First-principles data

When the reaction Ru(cymene)(tmm)* + O* → Ru(CH2C(CH)CH2)(cymene)* + OH* on Ru(0001) precovered with 7.5 O per nm² (1.59 nm² cell, cymene: p-cymene, tmm: trimethylenemethane) is calculated with RPBE//rev-vdW-DF2, the reaction barrier referenced to the separately adsorbed reactants is 1.10 eV.
When the reaction CHCCCHCCHO* + O* → CHCCCHCCO* + OH* on the Ir(100) surface is calculated with rev-vdW-DF2 (remark: this method missed its lab check; close to its periodic image, so may depend on the cell's size), the reaction barrier referenced to the separately adsorbed reactants is 1.59 eV.